DFT results

r²SCAN gives P_Si associated with H near the interface between SiO$_{2}$ and Si(001), model 3 (depth in Si = 7.7 Å, relative to interface 1) (remark: one site in one model; a metastable level in HSE06; the passivant doesn't stay bonded at the defect; its depth differs with its charge; the same calculation in HSE06 missed its lab check) a transition level above valence band of Si (+2/+1) of 0.14 eV.